Task: estimate the SevenNet-l3i5+D3(BJ) (machine-learned potential) result for BaPb3O4 (No. 6) (remark: doubtful: the cell and its end members may not have kept one structure).
Answer: mixing energy relative to PbO and BaO in the Pbcm structure -20.13 meV atom⁻¹